First-principles data

1. a-SiCN:H with 21 at.% H (modeled as Si46N32C26H28), one H2 molecule, solute at rest in its lowest-energy site in one amorphous cell, centred 2.16 Å from the nearest atom of the solute-free host, minimum solute–host separation r(H–H) = 2.15 Å: r²SCAN+rVV10 (remark: the glass is a bond-switching model; for the intact gas, which may also react with the glass) Bader charge of the molecule -0.01 e, bond length in the molecule 0.751 Å, largest displacement of an atom of the glass 0.02 Å, strain energy of the glass 0.00 eV
2. porous carbon-doped oxide (SiCOH) with a methyl-to-silicon ratio of 2:3 (Si27C18O45H54 supercell), one H2O molecule, at rest in the lowest-energy site of one cell, centered 2.37 Å from the nearest atom of the pristine glass, shortest contact H–O 2.02 Å: r²SCAN+rVV10 (remark: the glass is a bond-switching model) Bader charge of the molecule -0.01 e, longest bond length in the molecule 0.971 Å, largest displacement of an atom of the glass 0.18 Å, strain energy of the glass 0.03 eV
3. glassy SiO2, one NO molecule, guest at the saddle point in one glass model's migration bottleneck, inside a ring with 7 Si and 7 O members, centred 2.22 Å from the nearest atom before gas insertion, tightest contact N to O 2.51 Å: r²SCAN+rVV10 (remark: a learned potential made the glass; the search can miss sites where the gas takes an electron or reacts) Bader charge of the molecule -0.02 e, share of the free molecule's spin that stays on it 0.96, bond length in the molecule 1.164 Å, largest displacement of an atom of the glass 0.27 Å, strain energy of the glass 0.24 eV
4. hydrogenated amorphous carbon (a-C:H) with 36% H (modelled as C96H54), one NH3 molecule, at one cell's bottleneck, centred 1.77 Å from the nearest atom of the undisturbed glass, closest contact H to H 1.65 Å, at the transition state: r²SCAN+rVV10 (remark: the glass is a bond-switching model; for the intact gas, which may also react with the glass) Bader charge of the molecule 0.00 e, longest bond length in the molecule 1.016 Å, largest displacement of an atom of the glass 0.42 Å, strain energy of the glass 0.35 eV
5. OSG (SiCOH) with a Si-CH2-Si to Si-O-Si ratio of 1:3 (Si32C16O48H32 cell), one NO molecule, at rest in the lowest-energy site of one cell, centered 2.94 Å from the nearest atom of the pristine glass, shortest contact N–H 2.64 Å: r²SCAN+rVV10 (remark: the glass is a bond-switching model; the search can miss sites where the gas takes an electron or reacts) Bader charge of the molecule -0.02 e, share of the free molecule's spin that stays on it 0.99, bond length in the molecule 1.166 Å, largest displacement of an atom of the glass 0.17 Å, strain energy of the glass 0.01 eV